[r²SCAN+rVV10] freestanding (001)-oriented HfO2 thin film 8 cation layers thick, cut from the ferroelectric orthorhombic Pca2_1 phase, c-axis polarization, per 26 Å² cell: 1 extra OH⁻ on the positive side, 1 extra H⁺ on the negative side (remark: not checked against measurements): mean cation–anion bond length in cation layer 1 (numbered from the positively polarized face) = 2.078 Å, mean cation–anion bond length in cation layer 2 (numbered from the positively polarized face) = 2.133 Å, mean cation–anion bond length in cation layer 3 (numbered from the positively polarized face) = 2.131 Å, mean cation–anion bond length in cation layer 4 (numbered from the positively polarized face) = 2.131 Å, mean cation–anion bond length in cation layer 5 (numbered from the positively polarized face) = 2.131 Å, mean cation–anion bond length in cation layer 6 (numbered from the positively polarized face) = 2.131 Å
[HSE06-D3(BJ)//r²SCAN+rVV10 with a ωB97M-V cluster correction] H-terminated Ge(100)-(2×1) (one H per dimer atom), etch step (*Ge)2GeF2 + HF(g) → (*Ge)GeF3 + *GeH (HF breaking the Ge-Ge back bond; once the site has reacted with 1 HF), simulation cell of 1.28 nm² (remark: r2SCAN+rVV10 missed its lab check on barriers): barrier height ΔE‡ above the adsorbed pre-reaction complex = 2.12 eV, saddle-point energy relative to the separated-reactant asymptote = 1.71 eV, backward barrier = 1.81 eV
[B2GP-PLYP-D3(BJ)//ωB97X-D3(BJ)] the gas-phase dissociation Sn(SiH3) → Sn + SiH3 (remark: not checked against measurements; an atom's spin-orbit lowering may be too small): BDE(0 K) = 2.17 eV
[r²SCAN with semicore states] amorphous InGaZnO4 of low density (4.75 g/cm³), Zn atom (bonded to 4 O at 1.90 to 1.99 Å), defect-free, quenched sample 5 (remark: such values missed their lab check; a learned potential made the glass; the sign means little, as η is near 1): ⁶⁷Zn C_Q = 18.0 MHz
[transition-state theory on ωB97M-V//r²SCAN+rVV10 with a CCSD(T) cluster correction] H-covered Si(001)-2×1, reaction BCl3(g) + H* → BCl2* + HCl(g) (exchange with a surface group; the two bonds swap partners) at a surface Ge atom next to Si, 2.36 nm² cell (remark: not checked against measurements): common logarithm of the barrier-crossing frequency per free site, in s⁻¹, from the gas at 1 Torr and 400 °C = -7.7, common logarithm of the barrier-crossing frequency per free site, in s⁻¹, from the gas at 1 Torr and 600 °C = -5.3, common logarithm of the barrier-crossing frequency per free site, in s⁻¹, from the gas at 1 Torr and 800 °C = -3.8, common logarithm of the barrier-crossing frequency per free site, in s⁻¹, from the gas at 1 Torr and 1000 °C = -2.7, log10 k (s⁻¹) for barrier crossing from the adsorbed state, 400 °C = 0.7, log10 k (s⁻¹) for barrier crossing from the adsorbed state, 600 °C = 3.4
[detailed balance with unit sticking on optB88-vdW//rev-vdW-DF2] CH3C(CH2)OH adsorbed on Cu(111) (remark: the same calculation in rev-vdW-DF2 missed its lab check on binding energies): base-10 logarithm of the desorption rate constant in s⁻¹ at 200 °C = 9.7, base-10 logarithm of the desorption rate constant in s⁻¹ at 300 °C = 10.8, base-10 logarithm of the desorption rate constant in s⁻¹ at 400 °C = 11.5
[transition-state theory on ωB97M-V//r²SCAN+rVV10] OH-terminated a-MoO3 (4.1 OH/nm²) as a model for molybdenum native oxide, reaction EtOH → OEt* + H* (by O-H scission; EtOH = ethanol), 1.46 nm² periodic slab, gas held at 10 Pa (remark: r2SCAN+rVV10 missed its lab check on sticking probabilities; a lower path may exist; one patch of a glass that a learned potential made; with estimated vibrations): log10 k_fwd (k_fwd in s⁻¹, adsorbed reactant) at 250 °C = 1.8
[ωB97M-V//PBE0-D3(BJ)] gas-phase reaction NH3 → NH2 + H (remark: not checked against measurements): enthalpy of reaction at 298 K = 448.1 kJ/mol
[LAK on r²SCAN geometries] amorphous oxide with a metal composition of In:Ga:Zn = 1:1:4, Ga atom (neighbours O at 1.83, 1.85, 1.85 and 1.87 Å; nearest metal In at 2.86 Å; 3.19 Å from the defect) at interstitial H (charge 0; as H on metal; nearest metals Zn at 1.7 Å, Zn at 1.8 Å, Ga at 3.1 Å, Ga at 3.2 Å and Zn at 3.7 Å) (remark: a learned potential made the glass; the structure isn't a minimum in HSE06; the isotropic part lacks core polarization; this form is never the stable one in HSE06): isotropic ⁶⁹Ga hyperfine interaction A_iso = -49.9 MHz, principal ⁶⁹Ga hyperfine coupling constant of smallest magnitude = -47.3 MHz, ⁶⁹Ga hyperfine principal value (intermediate in magnitude) = -50.8 MHz, ⁶⁹Ga hyperfine principal value (largest in magnitude) = -51.7 MHz
[harmonic transition-state theory on rev-vdW-DF2] reaction Ru(cyclo[CCHCHCHCH])(Cp)* → Ru(Cp)* + cyclo[CCHCHCHCH]* on Ru(10-11) (remark: this method missed its lab check on barriers): log10(kf/s⁻¹) at 200 °C = 7.0, log10(kf/s⁻¹) at 300 °C = 8.0, log10(kf/s⁻¹) at 400 °C = 8.7, log10 of the reverse rate constant in s⁻¹ at 300 °C, per site at unit coverages = 7.0
[r²SCAN+rVV10] Ga0.75Sc0.25N with 16.7% cation-site Y doping in the layered-hexagonal (h-BN-type) phase, layers held planar, fully relaxed, single Ga28Sc12Y8N48 SQS: cell volume divided by the number of cation sites = 25.05 Å³, c/a axial ratio = 1.316
[r²SCAN] antipolar Hf0.5Zr0.5O2 (orthorhombic, Pbca, No. 61) with cation-site occupancies of 6.25% La and 6.25% Al and a compensating O-site vacancy fraction of 3.12%, fully relaxed, single Hf14Zr14La2Al2O62 SQS (remark: not checked against measurements; the polar phase is strongly distorted): total energy difference with respect to the polar Pca2_1 polymorph = -1.7 meV per formula unit
[r²SCAN+rVV10] zinc blende ZnO with Mg on 8.33% of the cation sites, stress-free, one quasi-random Zn44Mg4O48 cell: Q_Bader(Zn), mean = 1.28 e, Q_Bader(Mg), mean = 1.73 e, Q_Bader(O), mean = -1.32 e
[TASK] V_O near the interface of orthorhombic Hf0.5Zr0.5O2 with its (100) face on amorphous SiO2, d = 3.3 Å from interface 2 into a-SiO2, local coordination 2 × Si (remark: one site in one model; the same calculation in HSE06 missed its lab check): (+2/0) charge transition level above the VBM of orthorhombic Hf0.5Zr0.5O2 = 0.85 eV
[r²SCAN+rVV10] bare NiSi(010), in the setting Pnma, whose b is the shortest axis, O atom (bonded to Mo, and to Si of the surface; one of 2 alike) of intact adsorbed MoO2Cl2, coverage 0.89 per nm² (remark: the thin slab distorts; the surface is metastable, as it has a lower form): internuclear distance of the oxygen-molybdenum bond = 1.93 Å, O–Si bond length to the surface = 1.66 Å, height z (z = 0 at the top heavy atom of the adsorbate-free surface) = 1.4 Å
[r²SCAN] tetragonal PbTiO3 (space group No. 99), substitutional Zn on the Ti site: d_min(Zn–O), q = -1 = 1.96 Å, off-center distance of the Zn dopant, charge state -1 = 0.11 Å